B3LYP-D4/C-PCM run on third intermediate in the aqueous cleavage of the Ga-O bond of Ga(OH)2(H2O)-OSi(OH)3 (a cluster model of a silicate of Ga) by H2O2 (keeping its O-O bond), 3 further explicit waters, etchant at 1 mol/L, a path on which the metal first binds the new group; at this point: with the bond whole and a new group other than water on the metal finished: Ga(central)–O(leaving) bond length = 2.103 angstrom
B3LYP-D4/C-PCM run on third transition state in the aqueous cleavage of the Ga-O bond of Ga(OH)2(H2O)-OGa(OH)2(H2O) (a cluster model of Ga2O3) by two HF, 3 further explicit waters, etchant at 1 mol/L, its parts already together, a path on which the metal first binds the new group; at this point: Ga-O breaks finished: Ga(central)–O(leaving) bond length = 3.097 angstrom, magnitude of the imaginary frequency ν‡ = 85 cm⁻¹